formula  space group  system  functional  remark  result
Si  Fd-3m, #227  ordered alloy with B on 1 of 16 Si sites, cell formula Si15B, SG F-43m, charge 0  r2SCAN meta-GGA  -  mean lattice parameter ⟨a⟩ (host-cell basis) 5.340 angstrom; ΔV per B atom vs. the undoped host -17.4 Å³
aqueous-phase ligand substitution step [SiO2(OH)2]²⁻ + C4H6O5 ⇄ [Si(C4H3O5)(OH)3]²⁻ + H2O  -  ligand, in any protonation state: L-malate  DLPNO-CCSD(T)/CBS//B3LYP-D4 plus ωB97M-V/SMD solvation with no outer waters  not checked against measurements, and ωB97M-V/SMD's mean absolute error on binding constants is 8.1 log units  log10 equilibrium constant (25 °C) 24.1
gas-phase protolysis Ni(acac)2 + N2H4 → Ni(NH2NH)(acac) + Hacac  -  Hacac: acetylacetone (enol), acac: acetylacetonate  collision-limit rate theory on ωB97M-V//ωB97X-D3(BJ) (ωB97X-V for some structures)  this method missed its lab check on rates; no saddle was found, and the real rate may be far lower; a ground state's spin is unsure; needs a change of spin, so may be far slower  decadic logarithm of an upper limit on the high-pressure rate constant k_∞ (cm³ molecule⁻¹ s⁻¹) on the triplet potential energy surface at 100 °C -20.4; decadic logarithm of an upper limit on the high-pressure rate constant k_∞ (cm³ molecule⁻¹ s⁻¹) on the triplet potential energy surface at 200 °C -18.0; decadic logarithm of an upper limit on the high-pressure rate constant k_∞ (cm³ molecule⁻¹ s⁻¹) on the triplet potential energy surface at 300 °C -16.4; decadic logarithm of an upper limit on the high-pressure rate constant k_∞ (cm³ molecule⁻¹ s⁻¹) on the triplet potential energy surface at 400 °C -15.3
YCoGa5  P4/mmm, #123  r2SCAN-relaxed structure  GGA-PBEsol  -  areal ballistic conductance for transport normal to the (001) plane 0.352 ×10¹⁵ S/m²; areal ballistic conductance for transport normal to the (100) plane 0.487 ×10¹⁵ S/m²; areal ballistic conductance for transport normal to the (110) plane 0.529 ×10¹⁵ S/m²; areal ballistic conductance for transport normal to the (101) plane 0.474 ×10¹⁵ S/m²; areal ballistic conductance for transport normal to the (111) plane 0.506 ×10¹⁵ S/m²
amorphous Al2O3 surface with an OH density of 7.2 nm⁻²  -  reaction [C4H10O3P]* + Mo(CO)6 → [C4H10O3P]Mo(CO)5* + CO at a full inhibitor layer of butylphosphonic acid (bound by BuPO3H2 + OH* → PC4H10O3* + H2O; 5.4 per nm²), less one molecule per cell,, supercell area 1.11 nm², p_gas = 10 Pa  transition-state theory on rev-vdW-DF2//r2SCAN+rVV10  not checked against measurements; no saddle was found; one patch of a glass that a learned potential made; the products lie above the transition state; the reference layer relaxed to a lower form; the slab has a lower form; with estimated vibrations  log10 of the net rate per site in s⁻¹ at 150 °C, for this reaction in the absence of competing ones -17.4; log10 of the net rate per site in s⁻¹ at 250 °C, for this reaction in the absence of competing ones -14.1; log10 of the net rate per site in s⁻¹ at 350 °C, for this reaction in the absence of competing ones -11.8
reaction of 1 mol of MoF5 gas with 5/4 mol of SiH4 gas yielding 1 mol of solid Mo, 5/4 mol of SiF4 gas and 5/2 mol of H2 gas  -  -  ωB97M-V with measured sublimation enthalpies  this method missed its lab check  reaction enthalpy ΔH at T = 298 K -7.35 eV
clean (110) surface of tungsten  -  tetrakis(dimethylamido)hafnium adsorbed on a full inhibitor layer of pyrrole (bound by pyrrole → C4H4N* + ½ H2; 4.7 per nm²), supercell area 1.48 nm², p_gas = 10 Pa  transition-state theory on r2SCAN+rVV10  not checked against measurements; with estimated vibrations  common logarithm of the fraction of sites occupied by the intact molecule at equilibrium at 250 °C, disregarding reactions -5.3
polar orthorhombic (Pca21) HfO2 with Yb on 12.5% of the cation sites and compensating vacancies on 3.12% of the O sites  -  mechanically free, single Hf28Yb4O62 SQS, monodomain, long axis as 1, polarization as 3, sign of P taken from the fluorite reference  HSE06 hybrid DFT  not checked against measurements  d33 -0.5 pm/V; d31 0.4 pm/V; d32 -2.4 pm/V; d15 2.2 pm/V; d24 7.4 pm/V; thin-film piezoelectric coefficient d33,f along c, substrate-clamped -1.20 pm/V
1T-PtSe2 monolayer, free-standing, with adjacent upper-face and lower-face Se vacancies at minimum separation and one Ir atom  -  -  HSE06+rVV10 on r2SCAN+rVV10 geometries  the same calculation in r2SCAN+rVV10 missed its lab check; a lower state that displaces an atom of the sheet isn't counted  maximum binding energy over all sites, relative to the free atom (positive = bound) 5.70 eV; energy at the most stable site relative to an adatom on the pristine sheet -2.32 eV
the reaction Al(CH3CH(CH2)CH3)(Cp)* → Al(Cp)* + CH3CH(CH2)CH3* on Al-terminated θ-CuAl2(001)  -  -  optB88-vdW//rev-vdW-DF2  the same calculation in rev-vdW-DF2 missed its lab check; a bond is so stretched that an adsorbate may be little more than its pieces; the path may not begin at the reactant's pose  activation energy (E_a) relative to the adsorbed reactant state 0.37 eV
wurtzite AlN  -  Zr-vacancy pair (ZrAl–VAl), ground-state configuration in each charge state  HSE06 hybrid DFT  not checked against measurements  relaxation volume in charge state 0 10.3 Å³; strain derivative of the formation energy in charge state 0 under tensile biaxial strain in the (001) plane -364 meV/%; strain derivative of the defect formation energy for uniaxial stress along [100] (tensile strain positive), charge state 0, minimum over defect orientations -133 meV/%; strain derivative of the defect formation energy for uniaxial stress along [100] (tensile strain positive), charge state 0, maximum over defect orientations -127 meV/%
isolated neutral Na–Se atom pair  -  CM-frame energies, classical scattering off the repulsive wall of the lowest electronic state found  scalar-relativistic MP2  not checked against measurements  momentum transfer cross-section σ_mt at a collision energy of 100 eV 2.96 Å²; momentum transfer cross-section σ_mt at a collision energy of 300 eV 1.74 Å²; momentum transfer cross-section σ_mt at a collision energy of 1000 eV 0.859 Å²; momentum transfer cross-section σ_mt at a collision energy of 3000 eV 0.390 Å²
reactant complex of the gas-phase ligand exchange IrCp(CO)2 + AlCl3 → IrCl(CO)2 + AlCpCl2  -  spin singlet  ωB97X-D3(BJ)  -  distance between the Ir and C atoms whose bond is broken in the reaction 2.22 angstrom; Mayer bond order of the Ir–C bond broken in the reaction 1.92; distance between the Al and Cl atoms whose bond is broken in the reaction 2.13 angstrom; Mayer bond order of the Al–Cl bond broken in the reaction 1.08; d(Ir–Cl) for the bond formed by the reaction 3.71 angstrom; iridium-chlorine bond order from Mayer analysis for the bond that the reaction forms 0.02
hcp Ru(0001) / Al3-terminated C15 Al2La(111) junction  -  layers listed bottom to top, 13:3 commensurate supercell, up to 1.1% strain, close-packed directions misaligned by 16° between successive crystals  LAK + Landauer transport  the same calculation in r2SCAN missed its lab check on sharp joins of pure metals; an idealized interface  RA product 3.10 fΩ m²; electron reflection coefficient R (mean), bottom Ru side incidence 86.8 %; R̄ (incident from the upper Al2La) 51.0 %; Landauer conductance per unit cross-sectional area 0.2220 ×10¹⁵ S/m²
gaseous RuMeF  -  name: fluoro(methyl)ruthenium  ωB97M-V//ωB97X-D3(BJ)  not checked against measurements  vertical ionisation energy (VIE) 9.25 eV; adiabatic IP 8.41 eV; vertical electron affinity 1.73 eV
SiC  P6_3mc, #186  P on Si's site at the single Shockley stacking fault (4,2) on (0001), 6H polytype, Zhdanov notation read towards the Si face, charge state +1  HSE06 on r2SCAN geometries  not checked against measurements  dopant segregation energy at the site closest to the fault plane, taken from the side of the polar fault with the lower dopant energy, negative values meaning segregation is favored 0.062 eV; dopant segregation energy at the most favorable site near the fault, taken from the side of the polar fault with the lower dopant energy, negative values meaning segregation is favored 0.016 eV